{"compound": "VPtBe", "space_group": "P6_3/mmc", "system": "no spin", "method": "DFT-r2SCAN", "shear modulus [GPa]": 66, "Young's modulus [GPa]": 180}
{"compound": "double perovskite Cs2NaInF6", "method": "DFT-r2SCAN", "shear modulus [GPa]": 21.9, "Young's modulus [GPa]": 56}
{"compound": "LuBiO4", "space_group": "R-3m", "method": "DFT-PBE", "shear modulus [GPa]": 67, "Young's modulus [GPa]": 175}
{"compound": "V3B4", "space_group": "Immm", "method": "DFT-PBE", "shear modulus [GPa]": 235, "Young's modulus [GPa]": 551}
{"compound": "CeCo2P2", "space_group": "I4/mmm", "method": "DFT-r2SCAN", "shear modulus [GPa]": 108.6, "Young's modulus [GPa]": 258}
{"compound": "Hf3TiNi2Si4", "space_group": "Cm", "method": "DFT-r2SCAN", "shear modulus [GPa]": 91, "Young's modulus [GPa]": 232}
{"compound": "Ni5PdSbTe2", "space_group": "I4mm", "method": "DFT-r2SCAN", "shear modulus [GPa]": 35, "Young's modulus [GPa]": 94}
{"compound": "Li3TaO4", "space_group": "P2/c", "method": "DFT-r2SCAN", "shear modulus [GPa]": 62, "Young's modulus [GPa]": 154}
{"compound": "scandium monotelluride", "space_group": "P6_3/mmc", "system": "no spin", "method": "DFT-r2SCAN", "shear modulus [GPa]": 40, "Young's modulus [GPa]": 100}
{"compound": "RbNaSb2O6", "space_group": "P-31m", "method": "r2SCAN+rVV10", "shear modulus [GPa]": 29, "Young's modulus [GPa]": 74}
{"compound": "SrRu2B2", "space_group": "Fddd", "method": "DFT-r2SCAN", "shear modulus [GPa]": 48, "Young's modulus [GPa]": 132}
{"compound": "EuZrN2", "space_group": "Fd-3m", "method": "DFT-r2SCAN", "shear modulus [GPa]": 128, "Young's modulus [GPa]": 311}